According to r²SCAN, Cl diffusion along the Σ9 (221)[1-10] symmetric tilt grain boundary in bcc Mo (remark: this method missed its lab check) has an energy of substitutional Cl relative to the lowest-energy Cl configuration there of 0.11 eV, an energy of the Cl–vacancy pair on the Mo lattice sites above the Cl ground-state configuration there of 0.20 eV and a Cl interstitial(cy) energy relative to the Cl ground-state configuration there of 0.00 eV.

At the r2SCAN+rVV10 level, a surface Al atom (bonded to F and 3 N; 1.7 Å below the adsorbate-free surface's top heavy atom; one of 2 alike) beside reacted InMe3 (split into C2H6In (on Al and F) and CH3 (on Al)) on F/AlN(0001) at θ = 0.75 F per surface Al (surface coverage 1.00 nm⁻²) (remark: the slab has an unscreened polarization field; other products may be lower) shows a r(Al-F) of 1.65 Å, a shortest Al-N bond distance of 1.90 Å and a d$_{max}$(Al–N) of 1.91 Å.

According to RPBE, N GB diffusion in bcc Ta (along the Σ3(112)[1-10] STGB) (remark: the same calculation in r2SCAN missed its lab check) has a diffusion barrier of interstitial N along [1-10] of 1.84 eV and a diffusion barrier of interstitial N along [11-1] of 1.82 eV.

According to rev-vdW-DF2, CCHCO* → CHC* + CO* on Ir(100) (remark: this method missed its lab check) has a forward barrier E$_{a}$,fwd, referenced to the adsorbed reactant of 0.25 eV.

According to LAK ΔSCF on r2SCAN geometries, a Hf atom (bonded to 7 O at 2.03 to 2.57 Å; bonded to the added O; 2.9 Å into the monoclinic HfO2(010) from the electrode's outer plane) at interstitial O (1.9 Å into the monoclinic HfO2(010) from the electrode's outer plane) in a stack of m-HfO$_{2}$(010) sandwiched by Pt(111) electrodes (remark: atoms' shifts narrowly missed their lab check; one small model of the interface; the oxide's binding energies are probably too high) has a ΔE$_{B}$(Hf 4f) relative to HfF$_{4}$ vapor (solid referred to the Fermi level, vapor to the vacuum level) of -9.23 eV.

At the HSE level, a Ga atom (bonded to 4 O at 1.78 to 2.08 Å; 4.5 Å from the defect's centre; 1.2 Å into the β-Ga2O3 from the interface) at interstitial H (charge +1; 0.3 Å into the β-Ga2O3 from the interface) in a stack of amorphous SiO2 on β-Ga2O3(-201) (remark: one small model of the interface; a lower structure may be missing) shows a q_Ga (IAO, ground state) of 1.16 e.

According to RPBE//rev-vdW-DF2, the reaction Co(CH3CH(CH2)NC(CH3)NCH(CH3)CH3)* → Co* + CH3CH(CH2)NC(CH3)NCH(CH3)CH3* on Co/Si-terminated CoSi(100) precovered with 15.4 Si per nm² (supercell area of 1.56 nm²) (remark: the surface itself rearranges; the layer rearranges into a lower form than its reference; an adsorbed state may be short-lived; the layer is metastable) has an activation energy of the reverse reaction from the separately adsorbed products of 1.81 eV.

At the optB88-vdW//rev-vdW-DF2 level, CH$_{3}$CH(CH$_{3}$)OH* → CH$_{3}$CH(CH$_{2}$)OH* + H* on acac-precovered Rh(111) (1.9 acac/nm²) (1.57 nm² cell, acac: acetylacetonate) (remark: the same calculation in rev-vdW-DF2 missed its lab check on clean surfaces' barriers; the clean surface's cell may differ in width) shows a ΔE$_{TS}$ relative to the clean surface (gas-phase reference for both) of -0.21 eV.

According to HSE06-D3(BJ)//r2SCAN+rVV10, the etch step (*Ge)2(*SiCl)GeCl → the surface without it + GeCl2(g) (GeCl2 leaving, with its neighbour's Cl; once the site has reacted with 1 Cl2) on unpassivated Si$_{0.5}$Ge$_{0.5}$(100), p(2×2) buckled-dimer reconstruction (cell area 1.22 nm²) (remark: its k-points omit Γ, so the gap may be too wide; one random arrangement of the alloy; the saddle covers only part of the step; the saddle may be that of another motion) has a calculated thin-slab band gap including surface states at the transition state of 0.93 eV.

According to r2SCAN+rVV10, the band of the symmetric C-H stretch of CH3 bonded to Al (2 modes per cell) at the reacting site after the step Si-H* + AlMe3 → Si-AlMe2* + CH4 on hydrogen-terminated silicon (100)-(2×1) with one hydrogen atom at each end of every dimer (1.2 nm² surface cell) (remark: not checked against measurements; the product may have lower forms) has an IR band intensity per simulation cell (electric field along the surface normal) of 3.8 km/mol.

At the r²SCAN level, B on Si's site next to interstitial H in 3C-SiC (F-43m) (3C polytype, charge 0, C3v symmetry, local vibrational mode: the 2nd highest of 2, in a phonon gap) (remark: its lab check passed, but had no case like this) shows a harmonic frequency of 665 1/cm and a harmonic vibrational frequency with the defect's ¹¹B replaced by ¹⁰B of 669 1/cm.

According to rev-vdW-DF2, an ordered monolayer of the phosphonic acid C2H7O3P (R-PO(OH)2 → RPO3H* + ½ H2, R = ethyl) on bare Pt(111) surface (packing density 3.75 molecules/nm², 1 per supercell) (remark: this kind of calculation missed its lab check) has a ML thickness (top atom of uncoated substrate to top atom of film, leaving out H) of 4.5 Å.